DFT results

| Compound | Space group | Case | Method | Remark | Result |
|---|---|---|---|---|---|
| VPt$_{9}$Pd$_{2}$ | #123 | Fe$_{V}$, 1 in 4 | OFR2 | doubtful | net spin magnetization integrated over the cell 5.923 Bohr magnetons |
| WMoSSe$_{3}$ | #187 | - | rVV10 | - | computed largest E$_{g}$ near the Fermi energy 0.541 eV; computed energy gap between occupied and unoccupied states 0.541 eV |
| Rh$_{7}$Sn | #225 | Si$_{Sn}$, 1 in 4 | PBEsol | - | ΔE$_{sub}$ -0.82 eV |
| (001) MnP-type RhSb surface | - | 15.8 Å film | PBEsol | - | work function 4.63 eV |
| Ba$_{2}$PtCuZn$_{6}$ | #166 | Li$_{Zn}$, 1 in 18 | SevenNet-0 (machine-learned potential) | - | ΔE$_{sub}$ 0.07 eV |
| Y$_{2}$Rh$_{3}$Cu | #166 | Ag$_{Cu}$, 1 in 4 | optPBE-vdW | doubtful: it includes the strain energy of another functional's geometry | ΔE$_{sub}$ 0.56 eV |
| Ni$_{5}$GaSe$_{2}$ | - | neutral Se$_{Ga}$ in a sheet, 32-atom cell | SCAN+rVV10 | - | work function 4.72 eV |
| (110) TaWMo$_{2}$ surface | #123 | 4.5 Å film | r2SCAN | - | work function 4.51 eV |
| ferric oxide | #167 | - | PBEsol | - | unit-cell edge length a 4.698 Å; c-axis lattice parameter 13.19 Å |
| (11-20) MgInVCl$_{6}$ surface | #149 | 6.3 Å film | HSE06 | - | E$_{vac}$ − E$_{CBM}$ 4.56 eV |
| MgVO$_{3}$ | #63 | Sb$_{Mg}$, 12.5% Sb | HSE06 | - | computed energy gap between occupied and unoccupied states 1.399 eV; net spin magnetization integrated over the cell 9 Bohr magnetons; maximum spin magnetic moment on a single atom 1.441 Bohr magnetons |
| Zr2ZnN | Cmcm | - | PBEsol | - | atomic volume 15.2 Å³/atom |
| In$_{5}$GaP$_{5}$As | #25 | neutral V$_{In}$ (site 3 of 5), 24-atom cell, from the pure elements | rMS-RPBEl | doubtful: it includes the strain energy of another functional's geometry | defect formation enthalpy ΔH$_{f}$ 4.12 eV |
| Ruddlesden–Popper Sr3V2O7 | I4/mmm | Sc substituting for Sr (9-fold site), 1 in 12 | r2SCAN | doubtful | ΔE$_{sub}$ -0.88 eV |
| CsLiTlBi | #160 | - | HSE12 | - | computed direct band gap 1.156 eV |
| YTi$_{2}$Pd$_{9}$ | #123 | neutral Y$_{Pd}$ (site 3 of 4), 24-atom cell, from the pure elements | HSE06 | doubtful: it includes the strain energy of another functional's geometry | defect formation enthalpy ΔH$_{f}$ 2.43 eV |
| CsLiCu$_{2}$Br$_{4}$ | #23 | - | MACE-MPA-0+D3(BJ) (machine-learned potential) | - | atomic volume 31.3 Å³/atom |
| (100) In$_{3}$Al$_{2}$PAs$_{4}$ surface | #44 | 6.2 Å film | LDA | - | E$_{vac}$ − E$_{VBM}$ 5.19 eV |
| YFeGe2 | R-3m | - | r2SCAN | not the ground state | total magnetic moment per atom 0.50 Bohr magnetons per atom |
| YScSe$_{2}$ | #123 | neutral Y$_{i}$, 32-atom cell | LDA | doubtful: a label or description may not fit the structure that was computed | DOS within ~0.4 eV of E$_{F}$ 0.537 states/eV per atom |
| Ti$_{4}$N$_{3}$ | #65 | Mo$_{Ti}$ (5-fold site), 1 in 16 | PBEsol | - | ΔE$_{sub}$ 2.46 eV |
| (001) CoPt$_{5}$Ni$_{6}$ surface | #71 | 16.8 Å film | EAM (force field) | - | specific surface energy 2.53 J/m² |
| ZrPdZn11 | P-1 | neutral Zn vacancy (next to 2 Pd and 8 Zn), 26-atom cell | HSEsol | - | DOS within ~0.4 eV of E$_{F}$ 0.291 states/eV per atom |
| La$_{8}$SiSb$_{5}$ | #82 | neutral Si$_{Sb}$ (site 1 of 2), 28-atom cell | r2SCAN | - | mean outward relaxation of the nearest neighbours around the defect -0.104 Å; displacement d$_{max}$ of the most displaced host atom 0.146 Å |